Calculated properties

formula; functional; remark; result
one Ta atom on free-standing pristine monolayer WSe₂ in the 1H phase, under 6% biaxial tension; rev-vdW-DF2 on r²SCAN+rVV10 geometries; "not checked against measurements; a trap on the path costs more to leave; this method shows no barrier at that structure"; permeation barrier across the sheet, referenced to the landing site -0.09 eV
single S atom on pristine freestanding graphene; RPBE-D3(0) on r²SCAN+rVV10 geometries; "r2SCAN+rVV10 missed the one such barrier measured; bonds of the sheet break open; the atom probably desorbs more easily than it passes; partly strain, at r2SCAN+rVV10's lattice constant"; activation energy for crossing the sheet from the site where it lands 8.90 eV
one hydrogen atom on suspended monolayer 1H-WSe₂ with a single top-side selenium vacancy; RPBE-D3(0) on r²SCAN+rVV10 geometries; "r2SCAN+rVV10 missed the one such barrier measured; the highest hop lies on one face, not in the crossing; partly strain, at r2SCAN+rVV10's lattice constant"; "above-to-below crossing barrier from the landing site 2.33 eV; permeation barrier from below, referenced to the landing site 0.18 eV; transition-state energy for permeation relative to the free atom -0.13 eV; energy relative to ½ H₂ at the transition state for passing through 2.15 eV"
one Cs atom on a free-standing octahedral (1T) ZrS₂ monolayer missing one S atom from the upper face and a nearest S atom from the lower face; RPBE on r²SCAN+rVV10 geometries; "not checked against measurements; the empty opening is metastable"; permeation barrier across the sheet, referenced to the landing site 3.00 eV
single Br atom on pristine freestanding graphene; r²SCAN+rVV10; "r2SCAN+rVV10 missed the one such barrier measured; bonds of the sheet break open; the atom probably desorbs more easily than it passes"; activation energy for crossing the sheet from the site where it lands 14.97 eV
single Br atom on free-standing monolayer hexagonal BN with a one-ring nanopore of six missing atoms, rimmed by 6 atoms each with one H; RPBE-D3(0) on r²SCAN+rVV10 geometries; "r2SCAN+rVV10 missed the one such barrier measured; the atom probably desorbs more easily than it passes; partly strain, at r2SCAN+rVV10's lattice constant"; activation energy for crossing the sheet from the site where it lands 1.11 eV
one Cs atom on free-standing monolayer 1H-MoTe2 with O in place of one Te of the upper face; HSE06+rVV10 on r²SCAN+rVV10 geometries; not checked against measurements; "crossing barrier from the upper face to the lower face, with the landed adatom as initial state 6.62 eV; Ea for penetration of the sheet from below, from the landing site 5.93 eV"
isolated In atom on suspended defect-free single-layer h-BN, strained 2% biaxially in tension; HSE06+rVV10 on r²SCAN+rVV10 geometries; not checked against measurements; permeation barrier across the sheet, referenced to the landing site 8.91 eV
lone lead adatom on suspended monolayer 1H-MoS₂ with one oxygen dopant replacing an S atom of the upper face; HSE06+rVV10 on r²SCAN+rVV10 geometries; "not checked against measurements; assumes that the spin changes freely"; "crossing barrier from the upper face to the lower face, with the landed adatom as initial state 6.01 eV; Ea for penetration of the sheet from below, from the landing site 5.83 eV"
one Cs atom on a free-standing octahedral (1T) HfSe₂ monolayer missing one Se atom from the upper face and a nearest Se atom from the lower face; rev-vdW-DF2 on r²SCAN+rVV10 geometries; "not checked against measurements; the empty opening is metastable"; permeation barrier across the sheet, referenced to the landing site 2.78 eV
isolated Sr atom on defective free-standing ML GaSe (one V_Se, upper face); r²SCAN+rVV10; "not checked against measurements; from below, a trap on the path costs more to leave"; "crossing barrier from the upper face to the lower face, with the landed adatom as initial state 1.65 eV; Ea for penetration of the sheet from below, from the landing site 1.35 eV"
one O atom on free-standing monolayer h-BN with a divacancy; r²SCAN+rVV10; "r2SCAN+rVV10 missed the one such barrier measured; the atom falls into the opening, which then holds it; leaving the opening costs more"; activation energy for crossing the sheet from the site where it lands 0.00 eV
one F atom on free-standing graphene with a single C vacancy whose 3 rim atoms are replaced by N; RPBE-D3(0) on r²SCAN+rVV10 geometries; "r2SCAN+rVV10 missed the one such barrier measured; the atom probably desorbs more easily than it passes; partly strain, at r2SCAN+rVV10's lattice constant"; "activation energy for crossing the sheet from the site where it lands 4.07 eV; penetration barrier relative to the lowest-energy binding site 4.07 eV"
one Hf atom on a free-standing trigonal-prismatic (1H) WSe₂ monolayer missing two adjacent Se atoms from its upper face; RPBE on r²SCAN+rVV10 geometries; "not checked against measurements; leaving the opening costs more"; "crossing barrier from the upper face to the lower face, with the landed adatom as initial state 4.22 eV; Ea for penetration of the sheet from below, from the landing site 0.70 eV"
one Nb atom on a substrate-free 1T-HfS₂ single layer with an isolated S vacancy in the upper atomic plane of S; rev-vdW-DF2 on r²SCAN+rVV10 geometries; not checked against measurements; "crossing barrier from the upper face to the lower face, with the landed adatom as initial state 1.93 eV; Ea for penetration of the sheet from below, from the landing site 2.39 eV"
one Cd atom on free-standing monolayer 1T-HfS2 with two S vacancies, one in each face and as close as they can be; RPBE on r²SCAN+rVV10 geometries; not checked against measurements; permeation barrier across the sheet, referenced to the landing site 2.29 eV
one Cr atom on defective free-standing monolayer 1H-MoS₂ (a single V_S in the upper face) under 4% biaxial tension; rev-vdW-DF2 on r²SCAN+rVV10 geometries; "not checked against measurements; the top is a crossing of two electronic states; assumes that the spin changes freely"; "crossing barrier from the upper face to the lower face, with the landed adatom as initial state 2.25 eV; Ea for penetration of the sheet from below, from the landing site 1.29 eV"
lone niobium adatom on suspended monolayer 1H-MoTe₂ with one oxygen dopant replacing an Te atom of the upper face; RPBE on r²SCAN+rVV10 geometries; "not checked against measurements; the top is a crossing of two electronic states; a trap on the path costs more to leave; from below, a trap on the path costs more to leave; assumes that the spin changes freely"; "crossing barrier from the upper face to the lower face, with the landed adatom as initial state 1.78 eV; Ea for penetration of the sheet from below, from the landing site 0.58 eV"
one In atom on free-standing monolayer 1H-MoS2 with one S vacancy in the upper face, at 2% biaxial tension; RPBE on r²SCAN+rVV10 geometries; "not checked against measurements; the top is a crossing of two electronic states"; "crossing barrier from the upper face to the lower face, with the landed adatom as initial state 5.70 eV; Ea for penetration of the sheet from below, from the landing site 5.37 eV"
one H atom on a free-standing trigonal-prismatic (1H) MoS₂ monolayer with one missing S in each face at the closest possible spacing; RPBE-D3(0) on r²SCAN+rVV10 geometries; "r2SCAN+rVV10 missed the one such barrier measured; only between two bound sites, not for getting free; leaving the opening costs more; partly strain, at r2SCAN+rVV10's lattice constant"; activation energy for crossing the sheet from the site where it lands 0.37 eV
one Zr atom on a substrate-free 1T-TiS₂ single layer with an isolated S vacancy in the upper atomic plane of S; RPBE on r²SCAN+rVV10 geometries; "not checked against measurements; the atom pulls one of the sheet's from its place; a trap on the path costs more to leave; from below, a trap on the path costs more to leave; assumes that the spin changes freely"; "crossing barrier from the upper face to the lower face, with the landed adatom as initial state 0.80 eV; Ea for penetration of the sheet from below, from the landing site 0.82 eV"
lone niobium adatom on suspended monolayer 1H-WSe₂ with one oxygen dopant replacing an Se atom of the upper face; rev-vdW-DF2 on r²SCAN+rVV10 geometries; "not checked against measurements; a trap on the path costs more to leave; from below, a trap on the path costs more to leave; the highest hop lies on one face, not in the crossing; assumes that the spin changes freely"; "crossing barrier from the upper face to the lower face, with the landed adatom as initial state 0.78 eV; Ea for penetration of the sheet from below, from the landing site 0.18 eV"
one H atom on free-standing graphene with a single C vacancy whose 3 rim atoms are replaced by N; r²SCAN+rVV10; "r2SCAN+rVV10 missed the one such barrier measured; the atom falls into the opening, which then holds it; leaving the opening costs more"; activation energy for crossing the sheet from the site where it lands 0.00 eV
isolated C atom on suspended pristine monolayer h-BN; r²SCAN+rVV10; "r2SCAN+rVV10 missed the one such barrier measured; bonds of the sheet break open; a trap on the path costs more to leave; the atom probably desorbs more easily than it passes; assumes that the spin changes freely"; activation energy for crossing the sheet from the site where it lands 1.95 eV